DFT results

Task: estimate the TASK result for V_O near the a-HfO₂/a-In₃GaZn₂O₈ interface (0.5 Å into the amorphous In3GaZn2O8 from interface 1, at a site bonded to 1 Ga + 1 Hf + 1 Zn) (remark: one site in one model; shallow levels aren't counted; a lower structure may be missing).
Answer: stable charge with the Fermi level at the VBM of amorphous In3GaZn2O8 2 e and stable charge with the Fermi level at the CBM of amorphous In3GaZn2O8 0.00 e

Task: estimate the TASK result for an O vacancy near the interface of amorphous Al2O3 on amorphous In3GaZn2O8 (1.3 Å into the amorphous In3GaZn2O8 from interface 1) (remark: one site in one model; shallow levels aren't counted; a nearby site is lower; a lower state of another sort isn't counted; a lower structure may be missing).
Answer: stable charge with the Fermi level at the VBM of amorphous In3GaZn2O8 2 e and stable charge with the Fermi level at the CBM of amorphous In3GaZn2O8 0.00 e